amorphous In-Ga-Zn oxide (In:Ga:Zn = 1:3:6), O atom (neighbours Ga at 1.86 Å (which has 4 O), Zn at 1.95 Å (4 O), Zn at 2.00 Å (3 O), Zn at 2.24 Å (4 O); 2.69 Å from the defect) at an O vacancy (charge 0; the missing O was bonded to 4 Zn; nearest metals Zn at 1.6 Å, Zn at 1.7 Å, Zn at 1.8 Å, Zn at 1.9 Å and Zn at 2.7 Å) | r²SCAN with a full core hole (remark: such values missed their lab check; a learned potential made the glass) | shift of the onset of the O K-edge absorption (relative to the same atom without the defect) -0.40 eV | shift of the centroid of the O K-edge absorption (relative to the same atom without the defect) 0.01 eV
amorphous In-Ga-Zn oxide (In:Ga:Zn = 3:1:2), O atom (of a hydroxyl; neighbours In at 2.13 Å (which has 5 O), In at 2.16 Å (6 O); H at 0.973 Å; 0.97 Å from the defect) at interstitial H (charge +1; as a hydroxyl; nearest metals In at 2.6 Å, In at 2.7 Å, Ga at 2.9 Å, In at 3.0 Å and Ga at 3.1 Å) | r²SCAN with a full core hole (remark: such values missed their lab check; a learned potential made the glass) | shift of the onset of the O K-edge absorption (relative to the same atom without the defect) 2.03 eV | shift of the centroid of the O K-edge absorption (relative to the same atom without the defect) 0.75 eV